formula; symmetry; system; functional; remark; result
NbMo3Se6Te2; P3m1; neutral Te vacancy (site 2 of 2), supercell size: 36 atoms; rVV10; -; density of states within about 0.4 eV of the Fermi level 0.310 states/eV per atom
HfTaS2Se2; P-3m1; I substituting for Se, 1 in 8; r2SCAN+D3(BJ); -; density of states within about 0.4 eV of the Fermi level 0.297 states/eV per atom
Cu3BiSe4; I-42m; Zr incorporated on the Bi sublattice, site fraction 1/4; GGA-PBEsol; -; density of states within about 0.4 eV of the Fermi level 0.563 states/eV per atom
BaMg6Al2; P4/mmm; Au substituting for Mg (14-fold site), 8.33% Au; HSEsol; -; density of states within about 0.4 eV of the Fermi level 0.380 states/eV per atom
Y2Rh2Zn; Immm; Al incorporated on the Zn sublattice, dopant: Al, 16.7%; HISS; -; density of states within about 0.4 eV of the Fermi level 0.361 states/eV per atom
PuZn2; Fd-3m; W incorporated on the Pu sublattice, site fraction 1/8; r²SCAN; -; "density of states within about 0.4 eV of the Fermi level 1.013 states/eV per atom; spin polarisation near the Fermi level 46.20 %; net spin moment of the cell 40.35 μB; largest spin moment on one atom 5.173 μB"
spinel Mg2VO4; -; -; vdW-DF2; -; "density of states within about 0.4 eV of the Fermi level 0.366 states/eV per atom; spin polarisation near the Fermi level 99.99 %; largest spin moment on one atom 0.956 μB"
Ba2Pt3AuGa4; P-4m2; -; r²SCAN; -; density of states within about 0.4 eV of the Fermi level 0.522 states/eV per atom
Au4InBiSb2; I4/mmm; neutral Sb vacancy, supercell size: 32 atoms; GGA-PBEsol; -; density of states within about 0.4 eV of the Fermi level 0.463 states/eV per atom
ZnAl; P4/nmm; neutral Al-on-Zn antisite, 32-atom cell; r2SCAN+rVV10; doubtful; density of states within about 0.4 eV of the Fermi level 0.322 states/eV per atom
Y2IrRh; P4/mmm; Fe incorporated on the Rh sublattice, site fraction 1/8; GGA-PBEsol; -; "density of states within about 0.4 eV of the Fermi level 0.505 states/eV per atom; spin polarisation near the Fermi level -14.18 %; net spin moment of the cell 0.775 μB; largest spin moment on one atom 1.311 μB"
Sc4Pd2AuAg; R-3m; -; GGA-PBEsol; -; density of states within about 0.4 eV of the Fermi level 0.825 states/eV per atom